Simulation summary

With PBEsol, we obtain for the band of the antisymmetric C-H stretch of CH3 bonded to N (the lower in wavenumber of 2 such; 2 modes per cell) at the reacting site before the step O-Hf(C5H5)(NMe2)(OH)* + H2O → O-Hf(C5H5)(OH)2* + HNMe2 (earlier: HfCp(NMe2)3 binds at O-H and loses NMe2 as HNMe2, then H2O replaces the grafted group's NMe2 with OH, releasing HNMe2) on OH-terminated α-cristobalite SiO2(101) with 4.9 single Si-OH groups per nm² (simulation cell of 1.6 nm²) a d_avg of the bonds involved in the stretching mode of 1.111 Å.
With rev-vdW-DF2, we obtain for the band of the antisymmetric N-H stretch of NH2 bonded to Si (one mode per cell) at the reacting site after the step Ru(chd)(CO)3 → Ru(chd)(CO)2* + CO (chd = 1,3-cyclohexadiene) on (0001)-oriented β-Si3N4 with 6.0 NH2 and 6.0 NH surface species per nm² (simulation cell of 1.5 nm²) (remark: the product may have lower forms) a d_avg of the bonds involved in the stretching mode of 1.023 Å.
Calculations on the band of the symmetric C-H stretch of CH3 bonded to C (2 modes per cell) at the reacting site after the step ZnEt* → Zn* + Et* (earlier: ZnEt2 dissociates at its bond to Et) on adsorbate-free Ir(111) (simulation cell of 1.0 nm²) with PBEsol (remark: the product may have lower forms) yield a d_avg of the bonds involved in the stretching mode of 1.111 Å.
Calculations on the band of the antisymmetric Hf-O stretch of O bonded to four Hf (one mode per cell) at the reacting site before the step O-H* + O-Hf(OH)3* → (O)2Hf(OH)2* + H2O (earlier: HfCl4 binds at O-H and loses Cl as HCl, then H2O replaces the grafted group's Cl with OH, releasing HCl (three times)) on (-111) facet of monoclinic HfO2 hydroxylated to 2.3 terminal and 2.3 bridging OH sites per nm² (simulation cell of 1.3 nm²) with r²SCAN+rVV10 yield a d_avg of the bonds involved in the stretching mode of 2.216 Å and a Cartesian force constant of the bonded pair projected onto the bond axis of 1.7 eV/Å².
Calculations on the band of the O-H stretch of hydrogen-bonded OH bonded to two Zn (one mode per cell) at the reacting site before the step O-H* + O-WF5* → (O)2WF4* + HF (earlier: WF6 binds at O-H and loses F as HF) on amorphous InGaZnO4 surface model (OH coverage = 6.9 nm⁻²) (simulation cell of 1.2 nm²) with rev-vdW-DF2 (remark: one small patch, and a learned potential made the glass) yield a d_avg of the bonds involved in the stretching mode of 0.979 Å.
Calculations on the band of the Si-Si stretch of Si bonded to three C and Si (mixed with the motion of the slab's own bonds; one mode per cell) at the reacting site after the step SiMe3(NMe2) → SiMe3* + NMe2* on clean Si(100)-p(2×2) with buckled dimers (simulation cell of 1.2 nm²) with PBEsol (remark: the product may have lower forms) yield a d_avg of the bonds involved in the stretching mode of 2.364 Å.
With rev-vdW-DF2, we obtain for the band of the antisymmetric C-H stretch of CH3 bonded to N (10 modes per cell) at the reacting site after the step Ti(NMe2)4 → Ti(NMe2)3* + NMe2* on adsorbate-free Ru(0001) (simulation cell of 1.0 nm²) (remark: the product may have lower forms) a d_avg of the bonds involved in the stretching mode of 1.109 Å.
Calculations on the band of the W-F stretch of F bonded to W (one mode per cell) at the reacting site before the step WF5* → WF4* + F* (earlier: WF6 dissociates at its bond to F) on adsorbate-free Mo(110) (simulation cell of 1.1 nm²) with r²SCAN+rVV10 yield a d_avg of the bonds involved in the stretching mode of 1.912 Å and a Cartesian force constant of the bonded pair projected onto the bond axis of 22.7 eV/Å².